Calculated properties

optB88-vdW//r2SCAN+rVV10 gives the reaction RuCpEt(CO)2 → Ru(C5H5)Et(CO)* + CO* (RuCpEt(CO)2 = dicarbonyl(cyclopentadienyl)(ethyl)ruthenium) at a full inhibitor layer of aniline (bound by aniline → C6H6N* + ½ H2; 4.5 per nm²), less one molecule per cell, on bare (100) face of TiN (surface cell area 1.78 nm²) (remark: not checked against measurements) an adsorbed-product state energy with respect to the isolated reactants of 0.57 eV.
rev-vdW-DF2//r2SCAN+rVV10 predicts that the reaction Hf(NMe2)4 → C8H23HfN4* + H* (by C-H scission, on the surface's metal atoms; Hf(NMe2)4 = tetrakis(dimethylamido)hafnium) at a full inhibitor layer of (dimethylamino)trimethylsilane (bound by SiMe3(NMe2) → SiC3H9* + C2H6N*; 1.1 per nm²) on Mo(110), with half a layer of O in threefold hollows (2×1) (1.82 nm² cell) (remark: not checked against measurements; no path to this product was searched; the inhibitors move aside, over an unknown barrier) has an adsorbed-product state energy with respect to the isolated reactants of -1.38 eV.
optB88-vdW//r2SCAN+rVV10 predicts that the reaction O-H* + MoO2Cl2 → O-MoO2Cl* + HCl at a full inhibitor layer of acetylacetone (enol) (bound by Hacac + OH* → C5H7O2* + H2O; 2.8 per nm²) on native oxide of Co metal (wurtzite CoO(0001) model, 5.7 bridging OH groups per nm²) (surface cell area 1.40 nm²) (remark: not checked against measurements; this method nearly closes the oxide's gap) has a ΔEr for non-interacting reactants going to non-interacting products of -0.95 eV.
optB88-vdW//r2SCAN+rVV10 gives the reaction [C6H5O]* + Hf(NMe2)4 → NMe2* + [C6H5O]Hf(NMe2)3* (Hf(NMe2)4 = tetrakis(dimethylamido)hafnium) at a full inhibitor layer of phenol (bound by phenol → C6H5O* + ½ H2; 2.5 per nm²) on bare Ru(0001) (1.57 nm² cell) (remark: not checked against measurements) an adsorbed-product state energy with respect to the isolated reactants of -0.80 eV.